Calculations on the band of the Mo-O stretch of O bonded to two Al and Mo (mixed with the Al-O stretch of OH bonded to two Al; Al-O stretch of O bonded to two Al and Mo; one mode per cell) at the reacting site after the step O-H* + MoOCl4 → O-MoOCl3* + HCl on (0001)-oriented α-Al₂O₃ with a hydroxylated surface (15.3 bridging OH sites/nm²) (simulation cell of 1.4 nm²) with rev-vdW-DF2 (remark: the product may have lower forms) yield a mean internuclear distance r of the bonds taking part in the stretch of 1.890 Å. Calculations on the band of the symmetric C-H stretch of CH3 bonded to C (4 modes per cell) at the reacting site after the step O-SiMe3* + [AlMe2(OiPr)]2 → O-Al2Me3(OiPr)2* + SiMe4 (earlier: SiMe3(NMe2) binds at O-H and loses NMe2 as HNMe2) on OH-terminated α-cristobalite SiO₂(101) with 4.9 single Si-OH groups per nm² (simulation cell of 1.6 nm²) with PBEsol (remark: the product may have lower forms) yield a mean internuclear distance r of the bonds taking part in the stretch of 1.104 Å. Calculations on the band of the S-H stretch of SH bonded to Zn (one mode per cell) at the reacting site before the step S-H* + MoO2Cl2 → S-MoO2Cl* + HCl on ZnS(110) (B3 structure) with a partially dissociated H₂S layer (1:1 with surface Zn, one-third present as SH + H) (simulation cell of 1.2 nm²) with rev-vdW-DF2 yield a mean internuclear distance r of the bonds taking part in the stretch of 1.358 Å. With rev-vdW-DF2, we obtain for the band of the antisymmetric C-H stretch of CH3 bonded to three Ru (2 modes per cell) at the reacting site after the step GaMe3 → GaMe2* + Me* on bare ruthenium (0001) substrate (simulation cell of 1.0 nm²) (remark: the product may have lower forms) a mean internuclear distance r of the bonds taking part in the stretch of 1.125 Å. Calculations on the band of the antisymmetric Zn-O stretch of O bonded to Al and two Zn (one mode per cell) at the reacting site after the step AlMe2* → AlMe* + Me* (earlier: AlMe3 monomer dissociates at its bond to Me) on pristine amorphous InGaZnO₄ (simulation cell of 1.2 nm²) with rev-vdW-DF2 (remark: one small patch, and a learned potential made the glass; the product may have lower forms) yield a mean internuclear distance r of the bonds taking part in the stretch of 1.943 Å. With r2SCAN+rVV10, we obtain for the band of the C-C stretch of CH3 bonded to C (mixed with the skeletal bend at C bonded to three C and Hf; 2 modes per cell) at the reacting site after the step Si-H* + Hf(MeCp)2Me(OMe) → Si-Hf(MeCp)2(OMe)* + CH4 on 2×1-reconstructed (100) face of silicon with one hydrogen atom chemisorbed on every dimer atom (simulation cell of 1.2 nm²) (remark: the product may have lower forms) a mean internuclear distance r of the bonds taking part in the stretch of 1.492 Å, an interatomic force constant along the bond axis, from the Cartesian Hessian of 22.2 eV/Å² and a share of the assigned vibration in the band of 39 %. Calculations on the band of the Si-N stretch of NH2 bonded to Si (mixed with the motion of the slab's own bonds; the lower in wavenumber of 2 such; one mode per cell) at the reacting site after the step N-H* + Hf(NEtMe)4 → N-Hf(NEtMe)3* + HNEtMe on (0001) surface of β-Si₃N₄ bearing 6.0 NH₂ and 6.0 NH per square nanometer (simulation cell of 1.5 nm²) with rev-vdW-DF2 (remark: the product may have lower forms) yield a mean internuclear distance r of the bonds taking part in the stretch of 1.758 Å. Calculations on the band of the symmetric N-C stretch of CH3 bonded to N (one mode per cell) at the reacting site after the step SiMe3(NMe2) → SiMe3* + NMe2* on adsorbate-free InP(110) (simulation cell of 1.5 nm²) with PBEsol (remark: the product may have lower forms) yield a mean internuclear distance r of the bonds taking part in the stretch of 1.440 Å. Calculations on the band of the antisymmetric C-H stretch of CH3 bonded to three Mo (the lower in wavenumber of 2 such; one mode per cell) at the reacting site after the step AlMe3 → AlMe2* + Me* on bare molybdenum (110) substrate (simulation cell of 1.1 nm²) with rev-vdW-DF2 (remark: the product may have lower forms) yield a mean internuclear distance r of the bonds taking part in the stretch of 1.129 Å. With r2SCAN+rVV10, we obtain for the band of the Mo-O stretch of O bonded to Mo (one mode per cell) at the reacting site after the step MoO2Cl2 → MoO2Cl* + Cl* on bare anatase (101) face of TiO₂ (simulation cell of 1.2 nm²) (remark: the product may have lower forms) a mean internuclear distance r of the bonds taking part in the stretch of 1.667 Å and an interatomic force constant along the bond axis, from the Cartesian Hessian of 52.8 eV/Å². Calculations on the band of the C-H stretch of CH3 bonded to N (the 3rd highest in wavenumber of 3 such; one mode per cell) at the reacting site after the step SiMe3(NMe2) → SiMe3* + NMe2* on clean hexagonal La₂O₃(0001) (simulation cell of 1.2 nm²) with rev-vdW-DF2 (remark: the product may have lower forms) yield a mean internuclear distance r of the bonds taking part in the stretch of 1.133 Å. Calculations on the band of the symmetric C-H stretch of CH3 bonded to Si (3 modes per cell) at the reacting site after the step SiMe3(NMe2) → SiMe3* + NMe2* on W(110)-(2×1)-O surface, 0.5 ML O in threefold hollows (simulation cell of 1.1 nm²) with PBEsol (remark: the product may have lower forms) yield a mean internuclear distance r of the bonds taking part in the stretch of 1.104 Å. With rev-vdW-DF2, we obtain for the band of the symmetric Ir-N stretch of N bonded to two C and two Ir (mixed with the skeletal bend at Si bonded to three C and Ir; one mode per cell) at the reacting site before the step SiMe3* → SiMe2* + Me* (earlier: SiMe3(NMe2) dissociates at its bond to NMe2) on bare Ir(111) (1.0 nm² cell) a mean internuclear distance r of the bonds taking part in the stretch of 2.141 Å. With rev-vdW-DF2, we obtain for the band of the O-H stretch of weakly hydrogen-bonded OH bonded to two Zr (one mode per cell) at the reacting site after the step O-H* + MoO2Cl2 → O-MoO2Cl* + HCl on hydroxylated monoclinic ZrO2(001), with 7.5 bridging OH per nm² (1.1 nm² cell) (remark: the product may have lower forms) a mean internuclear distance r of the bonds taking part in the stretch of 0.977 Å. With rev-vdW-DF2, we obtain for the band of the antisymmetric Al-N stretch of N bonded to two Al and two C (mixed with the skeletal bend at N bonded to two Al and two C; one mode per cell) at the reacting site before the step SiMe3* → SiMe2* + Me* (earlier: SiMe3(NMe2) dissociates at its bond to NMe2) on bare aluminum (111) substrate (simulation cell of 1.1 nm²) a mean internuclear distance r of the bonds taking part in the stretch of 2.046 Å. Calculations on the band of the O-H stretch of OH bonded to two Hf (the higher in wavenumber of 2 such; one mode per cell) at the reacting site before the step O-H* + O-HfCl3* → (O)2HfCl2* + HCl (earlier: HfCl4 binds at O-H and loses Cl as HCl) on amorphous HfO2 with 6.7 OH per nm² (1.2 nm² cell) with PBEsol (remark: one small patch, and a learned potential made the glass) yield a mean internuclear distance r of the bonds taking part in the stretch of 0.972 Å. With rev-vdW-DF2, we obtain for the band of the antisymmetric C-H stretch of CH3 bonded to O (2 modes per cell) at the reacting site before the step OMe* + H* → MeOH (earlier: MeOH dissociates at a bond to H) on bare Rh(111) (1.0 nm² cell) a mean internuclear distance r of the bonds taking part in the stretch of 1.102 Å. Calculations on the band of the antisymmetric Al-N stretch of N bonded to three Al and Hf (mixed with the Hf-N stretch of N bonded to three Al and Hf; the highest in wavenumber of 3 such; one mode per cell) at the reacting site after the step Hf(NMe2)4 → Hf(NMe2)3* + NMe2* on bare AlN(10-10) (0.9 nm² cell) with rev-vdW-DF2 (remark: the product may have lower forms) yield a mean internuclear distance r of the bonds taking part in the stretch of 1.889 Å.